Computed values

crystal, space group, case, functional, remark, result, measured
Si2CGe, P3m1, "(11-20) face, 8.5 Å thick", GGA-PBE, -, calculated band gap 0.0 eV, -
BaRh2, Fd-3m, -, r²SCAN, -, lattice constant a 7.864 Å, a = 7.852 Å (C15)
HfWO5, Pmma, -, GGA-PBEsol, -, formation energy -2.7 eV/atom, -
Na2LiGaAs2, Cmce, "Si_As defect (site 1 of 2), on 1 of 8 sublattice sites", GGA-PBE, "doubtful: the moment doesn't fit the electron count, so bands are partly filled on this k-mesh", net spin moment of the cell 0.677 μB; largest spin moment on one atom 0.094 μB, -
Li5Cl4Br, I4/mmm, "Br_Cl (q = 0) defect (site 2 of 2), 50-atom cell, μi = μi(pure element)", PET-OMat-S+D3(BJ) (machine-learned potential), -, formation energy 0.6 eV, -
Pb2MgSeTe2, I4mm, "(110) face, 12.6 Å thick", r²SCAN, -, calculated smallest direct gap 1.621 eV, -
ε-FeSi-type nickel monosilicide, -, "(110) face, 9.5 Å thick", GGA-PBE, -, density of states within about 0.2 eV of the Fermi level 0.408 states/eV per atom, -
β-Si3N4, P63/m, "(0001) surface, 7.3 Å film", GGA-PBEsol, -, ionization potential 5.7 eV, -